Simulation summary

formula & space group & system & theory & remark & result \\
\hline
Mn$_{5}$Al$_{6}$ & Immm, No. 71 & - & PET-OMat-S (machine-learned potential) & - & K$_{0}$ 108 GPa \\
Ti$_{3}$NiS$_{6}$ & R$\bar{3}$, No. 148 & under biaxial strain of +1.6% in the (0001) plane, other dimensions fixed & GFN1-xTB (tight binding) & doubtful: it relaxed to a cell whose proportions differ from the given one's by over 8% & ΔE vs. the undeformed cell 5.132 meV atom⁻¹; half-trace of the in-plane stress tensor (compression negative) 2.177 GPa \\